First-principles data

## nitrogen vacancy near the interface of (0001)-oriented Al0.25Ga0.75N with Al2O3, 1.5 Å into Al0.25Ga0.75N from interface 1, Ga face (0001) of Al0.25Ga0.75N against Al2O3, site bonded to 1 Al + 3 Ga
HSE06 results
remark: one site in one model; one charge is only metastable; the defect moves or rebonds away from this site; this method missed its lab check
defect transition level (+1/0) above E_V of Al0.25Ga0.75N: 4.17 eV
trap depth below the Al0.25Ga0.75N conduction band edge, +1/0 transition: -0.45 eV
(+1/0) charge transition level above the VBM of amorphous Al2O3: 4.39 eV
trap level (+1/0) below E_C of a-Al2O3: 1.05 eV
defect transition level (+1/-1) above E_V of Al0.25Ga0.75N: 3.75 eV
trap depth below the Al0.25Ga0.75N conduction band edge, +1/-1 transition: -0.03 eV